Calculated properties

Crystal & Symmetry & Case & Theory & Remark & Result \\
\hline
VMoO5 & P4/n & - & r2SCAN+U & - & bulk modulus 27 GPa \\
Tb3Al & R-3m & - & DFT (r2SCAN) & 4f moments left out; the magnetic order is undecided & magnetization M 0.18 μB/atom \\
Sc6Si10O29 & P-1 & - & hybrid DFT (HSE06) & - & calculated Eg (direct) 6.67 eV \\
Bi4CuNb6Te10 & I-43m & - & r2SCAN+rVV10 & - & magnetization M 0.00 μB/atom \\
BaCaN4 & C2/m & - & DFT (LDA) & - & heat of formation -0.84 eV per atom \\
Rb2CdGe & Cmcm & temperature: 300 & DFT (r2SCAN) & - & c-axis lattice thermal conductivity at room temperature from the Boltzmann transport equation with r2SCAN 0.91 W/(m K) \\
TcRuSi & Pnma & - & DFT (r2SCAN) & - & calculated Eg 0.00 eV \\
MgGeN2 & I-42d & temperature: 300 & hybrid DFT (HSE06) & - & κph at room temperature along the most thermally conductive direction, from the BTE at the HSE06 level 72.52 W/(m K); isotropic average of κl at room temperature in the absence of isotopic disorder (HSE06 Boltzmann transport calculation) 76.94 W/(m K); fraction of the scattering of heat-carrying phonons arising from four-phonon (4ph) processes in an HSE06 Boltzmann transport calculation at room temperature 1.8 %; mean free path above which phonons carry half of the heat at room temperature (Boltzmann transport, HSE06) 198.2 nm; a-axis lattice thermal conductivity at room temperature (BTE, HSE06) 67.02 W/(m K); lattice thermal conductivity κb at room temperature from HSE06 BTE calculations 67.02 W/(m K) \\